Formula & Symmetry & System & Functional & Remark & Result \\
\hline
SiSn & I-4 & Co substituting for Si (next to 4 Si), 1 in 15 & r2SCAN+rVV10 & doubtful: it includes the strain energy of another functional's geometry & ΔE$_{sub}$ 1.48 eV \\
YSc$_3$In$_2$N$_6$ & P3m1, #156 & neutral scandium antisite on the indium site (site 1 of 2), 48-atom supercell, referenced to the pure elements & r2SCAN meta-GGA & - & defect formation energy -4.29 eV \\
TaSnSSe$_3$ & P3m1, #156 & bismuth incorporated on the sulfur sublattice, 1 out of 4 & r2SCAN-L & - & electronic density of states near the Fermi level (within about 0.4 eV) 0.323 states/eV per atom \\
Ta$_2$NbB$_6$ & P$\bar{3}$1m, #162 & zirconium incorporated on the tantalum sublattice, 1 out of 6 & DFT (PBEsol) & - & electronic density of states near the Fermi level (within about 0.4 eV) 0.301 states/eV per atom \\
BaCu$_2$Sb$_2$Se$_6$(010) surface & P$\bar{1}$, #2 & thickness t = 13.6 Å & DFT (PBEsol) & - & electron affinity 4.85 eV \\
CrSnO$_2$ & P6$_3$/mmc, #194 & neutral interstitial chromium, 32-atom supercell, referenced to the pure elements & DFT-LDA & doubtful: it includes the strain energy of another functional's geometry & defect formation energy 2.30 eV \\
W$_2$Mo$_3$S$_9$Se & Cm, #8 & 2D sheet, 2 layers thick & TASK & - & calculated minimum direct energy gap 1.784 eV \\
monoclinic wolframite-type copper(II) tungstate(010) surface & - & thickness t = 5.5 Å & PBEsol+SOC & not the ground state & work function Φ 6.87 eV \\
La3Fe2B2N3 & I4/mmm & (100) surface, 7.3 Å film & r2SCAN+rVV10 & - & electronic density of states near the Fermi level (within about 0.2 eV) 0.334 states/eV per atom; spin polarisation in the vicinity of the Fermi level 8.91 %; maximum local spin moment 2.691 Bohr magnetons \\
Sr4SbBr5 & C2/m & neutral Sb-on-Br antisite (site 2 of 3), 30-atom cell, from the pure elements & HSE06 hybrid DFT & - & defect formation energy 3.84 eV \\
Pd$_6$ZnBi & P4/mmm, #123 & magnesium incorporated on the bismuth sublattice, 1 out of 4 & DFT (PBEsol) & - & electronic density of states near the Fermi level (within about 0.4 eV) 0.740 states/eV per atom \\
HfTaFe$_4$ & F$\bar{4}$3m, #216 & zinc incorporated on the iron sublattice, 1 out of 16 & MS-B86bl & - & electronic density of states near the Fermi level (within about 0.4 eV) 0.758 states/eV per atom; spin polarisation in the vicinity of the Fermi level -17.22 %; maximum local spin moment 1.973 Bohr magnetons \\